Simulation summary

When AgAu₄CuSn₆ (R3) is calculated with optB88-vdW (remark: doubtful: it includes the strain energy of another functional's geometry), the E_mix (ref. Au₅CuSn₆ and Ag₅CuSn₆, both R-3) is -0.056 meV per atom.
When Ag₃Au₂CuSn₆ (R-3) is calculated with r2SCAN meta-GGA (remark: doubtful: the cell and its end members may not have kept one structure), the E_mix (ref. Au₅CuSn₆ and Ag₅CuSn₆, both R-3) is -22.85 meV per atom.